## C₅FeS₅ in C2/c, No. 15, at a pressure of 2 GPa
r2SCAN+rVV10 results
directionally averaged hole effective mass (harmonic mean): 1.584 m_0

## C₅Si₄Zr in P3m1, No. 156
GGA-PBEsol results
remark: doubtful
directionally averaged hole effective mass (harmonic mean): 0.524 m_0

## Li₇O₆Ta in R3, No. 146, +1% isotropic strain within the (101̄0) plane
GLLB-SC results
directionally averaged hole effective mass (harmonic mean): 1.480 m_0

## Ca₃NP₂Sc in Immm, No. 71
r2SCAN+rVV10 results
directionally averaged hole effective mass (harmonic mean): 0.265 m_0